First-principles data

Li$_4$CrN$_3$ [C2/m, monoclinic] | hybrid DFT (HSE06) | computed band gap 2.13 eV
AgPO$_3$ [I4$_1$22, tetragonal] | DFT (PBE) | formation energy -1.49 eV per atom
A15 Cr$_3$Si | DFT (r2SCAN) | formation energy -0.16 eV per atom [experiment: formation enthalpy -30 kcal/mol, or -0.325 eV/atom (298 K)]
Ni$_4$O$_5$ [C2/m, monoclinic] | r2SCAN+U (remark: the magnetic order is undecided) | largest atomic moment 1.88 μB | magnetisation 0.00 T | size of the spin polarisation at Fermi level 100 % | lead of parallel spins over the best other order -89.8 meV per magnetic atom
NbAl$_4$ [I4/mmm, tetragonal] | DFT (r2SCAN) | formation energy -0.34 eV per atom
Li$_2$TiN$_2$ [P-3m1, trigonal] | an optimally tuned hybrid (PBE-based) | computed excess of the least direct gap over the band gap, by the optimally tuned hybrid 0.66 eV | tuned share of exact exchange at short range 14.4 % | spread of the Wannier function that it's tuned on 1.76 Å²
C$_3$NI [P2$_1$/m, monoclinic] | r2SCAN+rVV10 | formation energy 0.85 eV per atom
KCuHfS$_3$ [Cmcm, orthorhombic] | an optimally tuned hybrid (PBE-based) | tuned share of exact exchange at short range 30.1 % | spread of the Wannier function that it's tuned on 2.27 Å²
Ra6Sb2Se3 [C2/m] | hybrid DFT (HSE06) | computed band gap 0.74 eV
As2S3 [P63cm] | vdW-DF-cx | formation energy -0.13 eV per atom [experiment: As2S3 (phase not stated): formation enthalpy -20 kcal/mol (298 K)]
Mn3OsN [Pm-3m] | DFT (r2SCAN) | net magnetic moment 0.00 μB per atom
TaNiTe [P2$_1$/m, monoclinic] | r2SCAN+rVV10 | formation energy -0.27 eV per atom
PtCuBe$_2$ [Fm-3m, cubic] | DFT (LDA) | net magnetic moment 0.00 μB per atom
Cs4FeS2I2 [C2/m] | r2SCAN+rVV10 | formation energy -1.35 eV per atom
V2As [I4/mmm] | DFT (r2SCAN) | net magnetic moment 0.00 μB per atom
ThOsI [P4/nmm, tetragonal] | r2SCAN+rVV10 | density 10.42 g/cm³ | energy above competing phases 291 meV/atom | cohesive energy 6.05 eV/atom | states at Fermi level 0.52 per eV per atom
NaBi$_3$O$_4$Cl$_2$ [Amm2, orthorhombic] | DFT (r2SCAN) | net magnetic moment 0.00 μB per atom
Re2B2P [P63/mmc] | DFT (PBE) | bulk modulus 294 GPa
Co$_3$IrBe$_4$ [Cmmm, orthorhombic] | DFT (PBE) | largest atomic moment 0.46 μB | magnetisation 0.21 T | size of the spin polarisation at Fermi level 55 % | lead of parallel spins over the best other order 11 meV per magnetic atom
Rb2Te7 [R-3] | r2SCAN+rVV10 | volume 39.5 Å³ per atom
Fe8NiRh [P1] | DFT (r2SCAN) | volume 12.0 Å³ per atom
LiNiO$_2$ [I4$_1$/amd, tetragonal] | DFT (r2SCAN) (remark: the magnetic order is undecided) | largest atomic moment 0.84 μB | magnetisation 0.35 T | size of the spin polarisation at Fermi level 100 % | lead of parallel spins over the best other order 0.0 meV per magnetic atom
Lu$_2$TaW$_2$Si$_4$ [P2$_1$/c, monoclinic] | DFT (PBE) | computed band gap 0.00 eV
Si$_2$(CN$_2$)N$_2$ [Aea2, orthorhombic] | DFT (PBE) | density 2.17 g/cm³ | energy above competing phases 77 meV/atom | cohesive energy 6.07 eV/atom